GGA-PBEsol run on SiO2(101) (α-cristobalite, 4.9 single silanols/nm²), band of the torsion of OH bonded to Si (2 modes per cell) at the reacting site after the step O-H* + MoCl5 → O-MoCl4* + HCl, simulation cell of 1.6 nm² (remark: such values missed their lab check in r2SCAN+rVV10; the product may have lower forms; less sure, as it couples to atoms that were held) finished: intensity-weighted average harmonic wavenumber = 523 cm-1